Calculated properties

Q: What does HSE06 give for the Y_Zr-Y_Zr complex in zircon-type ZrSiO4 (charge -1, spin 1/2, about Cs symmetry, nucleus: Y with 8 O at 2.17 to 2.39 Å, part of the defect, 2.34 Å from the atom with the most spin) (remark: the isotropic part lacks core polarization)?
A: The ⁸⁹Y principal hyperfine coupling constant (smallest in magnitude) is 3.45 MHz, the ⁸⁹Y hyperfine A-tensor eigenvalue of second-largest magnitude is 3.53 MHz and the largest-magnitude principal component of A(⁸⁹Y) is 3.87 MHz.

Q: What does HSE06 give for Al on Y's site in cubic Y2O3 in Ia-3 (charge +1, spin 1/2, on the Y site with 6 O at a mean 2.28 Å, about C1 symmetry, nucleus: Y with 6 O at 2.21 to 2.35 Å, 2.32 Å from the atom with the most spin) (remark: the isotropic part lacks core polarization)?
A: The ⁸⁹Y principal hyperfine coupling constant (smallest in magnitude) is 5.64 MHz, the ⁸⁹Y hyperfine A-tensor eigenvalue of second-largest magnitude is 5.91 MHz and the largest-magnitude principal component of A(⁸⁹Y) is 6.13 MHz.

Task: estimate the HSE06 result for Cl on O's site next to Y on Zr's site in monoclinic ZrO2 in P21/c (charge -1, spin 1/2, on the O site with 3 Zr at a mean 2.09 Å, about C1 symmetry, nucleus: Y with 6 O at 2.16 to 2.35 Å and 1 Cl at 2.67 Å, part of the defect, 3.65 Å from the atom with the most spin) (remark: hardly checked against measurements for such a metal; the isotropic part lacks core polarization).
Answer: ⁸⁹Y principal hyperfine coupling constant (smallest in magnitude) 0.22 MHz, ⁸⁹Y hyperfine A-tensor eigenvalue of second-largest magnitude 0.32 MHz and largest-magnitude principal component of A(⁸⁹Y) 0.45 MHz

Q: What does HSE06 give for the Y_Al-La_Al complex in sapphire (Al2O3) (charge -1, spin 1/2, about C1 symmetry, nucleus: Y with 7 O at 2.08 to 3.04 Å, part of the defect and with the most spin) (remark: hardly checked against measurements for such a metal; the orbital term is left out, and may be large; the isotropic part lacks core polarization)?
A: The ⁸⁹Y principal hyperfine coupling constant (smallest in magnitude) is -76.5 MHz, the ⁸⁹Y hyperfine A-tensor eigenvalue of second-largest magnitude is -83.8 MHz and the largest-magnitude principal component of A(⁸⁹Y) is -103 MHz.